Simulation summary

Within r²SCAN, a (110)-oriented surface of Hf₂ZrO (space group No. 52) (film thickness 9.4 Å) is found to have a theoretical band gap of 0.00 eV.
Within r²SCAN, a (11-20)-oriented surface of Ti₂TaMo₃ (space group No. 156) (film thickness 6.8 Å) is found to have an average nearest-neighbor distance ⟨dNN⟩ of 2.655 Å, a slab thickness between the outermost nuclei of 4.626 Å and a shortest interatomic distance of 2.640 Å.
A phosphorus substitutional on oxygen (P_O) (site 7 of 8) in AgNb₃O₈ (space group No. 8) (1 out of 24) was studied in r²SCAN, where its net spin magnetization integrated over the cell equals 1 μB and its maximum local spin moment equals 0.270 μB.
Within HSE, KInF3 (space group R-3) is found to have a ΔHf of -2.58 eV per atom.
Within HSE, a phosphorus substitutional on tellurium (P_Te) (site 3 of 4) in MgCd₅S₂Te₄ (space group No. 156) (1 out of 12) (remark: doubtful: the run may have ended in a false, metastable or unconverged electronic or spin state) is found to have a theoretical largest energy gap near the Fermi level of 1.037 eV, a net spin magnetization integrated over the cell of 0.000 μB and a maximum local spin moment of 0.025 μB.
Within PET-OMat-S+D3(BJ) (machine-learned potential), BeSe (space group No. 164) is found to have an elastic constant C44 of 7.50 GPa and a Poisson's ratio νH in the Hill approximation of 0.253.
Within r2SCAN+D3(BJ), a neutral aluminum-site vacancy (V_Al) (site 2 of 2) in ordered In₀.₆₂₅Al₀.₃₇₅As (space group No. 16) (32-atom cell, μi = μi(pure element)) is found to have a formation energy E_f of 4.31 eV.
Within GGA-PBEsol, a (110)-oriented surface of NaO₂Cl (space group No. 15) (film thickness 12.9 Å) is found to have an electron affinity (EA) of 2.39 eV.
Sc₂FePt (space group No. 123) was studied in GGA-PBEsol (remark: doubtful), where its ⟨vF⟩ equals 5.534 10⁵ m/s.
Pt substituting for Co in La3Co2Sn7 (space group P2/m) (1 in 4) was studied in r²SCAN, where its ΔE_sub equals -1.50 eV.
Within HSE, a sheet of Mo2S2SeTe (remark: doubtful) is found to have an electron affinity (EA) of 3.47 eV.
Within r²SCAN, Al₆PAs₂Sb₃ (space group No. 8) is found to have a ΔHf of -0.42 eV per atom.
An antimony substitutional on tin (Sb_Sn) (site 1 of 8) in AuCuSn₂ (space group No. 156) (1 out of 24) was studied in r²SCAN, where its N(E) within ~0.4 eV of EF equals 0.334 states/eV per atom.
Within SevenNet-0 (machine-learned potential), YZn₂Ga₂ (space group No. 129) is found to have an elastic constant C44 of 12.34 GPa, a Poisson's ratio νH in the Hill approximation of 0.426, an isotropic aggregate VP of 3.727 km s⁻¹, a transverse acoustic velocity vT in polycrystalline form of 1.340 km s⁻¹ and a Debye temperature from elastic constants of 171.2 K.
Within HSE, a (10-11)-oriented surface of UBi₂O₆ (space group No. 164) (film thickness 9.5 Å) is found to have an average nearest-neighbor distance ⟨dNN⟩ of 2.064 Å, a slab thickness between the outermost nuclei of 7.950 Å and a shortest interatomic distance of 1.812 Å.
Within HSE, Bi substituting for Sb in La3Au3Sb4 (space group I-43d) (1 in 16) is found to have a cell parameter a of 10.18 Å, an average of the 3 shortest interatomic distances from the doping site of 2.917 Å and a ΔV/V (per-atom volumes) of 0.341 %.
Within r2SCAN+rVV10, a chlorine substitutional on sulfur (Cl_S) (site 2 of 3) in a sheet of ordered SnS₁.₂Se₀.₈ (1 out of 12) (remark: doubtful) is found to have a work function Φ of 5.11 eV.
Sr substituting for Ac in RbNa2AcI6 (space group R3) (1 in 4) was studied in r²SCAN, where its cell parameter a equals 8.298 Å, its cell parameter along the c axis equals 22.91 Å, its average of the 6 shortest interatomic distances from the doping site equals 3.312 Å and its ΔV/V (per-atom volumes) equals -0.607 %.
Within HSE, a (11-20)-oriented surface of TlCdSbBr₆ (space group No. 149) (film thickness 3.6 Å) is found to have a surface energy per unit area of 0.11 J/m^2.
Within GGA-PBEsol, CoFePtNi (space group No. 10) is found to have a cell parameter a of 4.436 Å, a b of 2.598 Å, a cell parameter along the c axis of 4.458 Å, a mass density of 12.70 g/cm3, an average nearest-neighbor distance ⟨dNN⟩ of 2.541 Å and an average distance from Pt to its 12 nearest neighbors of 2.573 Å.
Within PET-MAD-S 1.6 (machine-learned potential), a (0001)-oriented surface of CoPt₂Al₄ (space group No. 166) (film thickness 13.5 Å) is found to have a surface energy per unit area of 1.53 J/m^2.
Within GGA-PBEsol, a sodium substitutional on zirconium (Na_Zr) (13-fold site) in Zr₆CoSn₂ (space group No. 189) (1 out of 18) is found to have a N(E) within ~0.4 eV of EF of 0.997 states/eV per atom.
Within GGA-PBEsol, a neutral platinum-site vacancy (V_Pt) (site 2 of 5) in Y₃TaPt₁₂ (space group No. 123) (supercell of 32 atoms) is found to have a N(E) within ~0.4 eV of EF of 0.467 states/eV per atom.
A sheet of BaBi2O4 (space group R-3m) (3 layers) was studied in r2SCAN+rVV10, where its directionally averaged hole effective mass (harmonic mean) equals 0.804 mₑ.
CuAgAl₂O₄ (space group No. 10) was studied in r²SCAN, where its excess enthalpy over a mechanical mixture of R-3m CuAlO₂ and R-3m AgAlO₂ equals 16.31 meV per atom.
Within GGA-PBEsol, Fe (space group Fm-3m) (remark: doubtful) is found to have a cell parameter a of 3.405 Å, a mass density of 9.396 g/cm3, an average nearest-neighbor distance ⟨dNN⟩ of 2.408 Å and an average distance from Fe to its 12 nearest neighbors of 2.408 Å. In the lab, it shows a = 3.59 Å (fcc, metastable fcc phase). In the lab, Fe (α, bcc, Im-3m) shows a density of 7.87 g/cm³ (298 K).
Within AM05, a neutral iron-site vacancy (V_Fe) in FeGe₂ (space group No. 136) (supercell of 24 atoms) (remark: doubtful: the moment doesn't fit the electron count, so bands are partly filled on this k-mesh) is found to have a theoretical occupied-unoccupied gap of 0.000 eV.
Within r2SCAN+D3(BJ), a neutral sulfur-site vacancy (V_S) in Rb₂Zn₂OS₂ (space group No. 12) (28-atom cell, μi = μi(pure element)) is found to have a formation energy E_f of 4.05 eV.
YMn₂B₂ (space group No. 139) was studied in PBEsol+DMFT, where its max. long-lived d moment (PM state) equals 0.863 μB, its largest equal-time local magnetic moment of any d shell equals 2.083 μB and its quasiparticle mass renormalization equals 2.132.
D019 Co₃Pt was studied in r²SCAN, where its theoretical band gap equals 0.00 eV.
A neutral selenium-site vacancy (V_Se) (site 2 of 3) in ordered CdS₀.₅Se₀.₅ (space group No. 6) (supercell of 24 atoms) was studied in HSE, where its theoretical largest energy gap near the Fermi level equals 1.952 eV and its theoretical occupied-unoccupied gap equals 1.952 eV.
A zirconium substitutional on hafnium (Zr_Hf) (3-fold site) in Hf₄Bi₂SbP (space group No. 164) (x_Zr = 6.25%) was studied in r²SCAN, where its cell parameter a equals 3.961 Å, its cell parameter along the c axis equals 13.60 Å, its average of the 3 shortest interatomic distances from the doping site equals 2.624 Å and its ΔV/V (per-atom volumes) equals 0.258 %.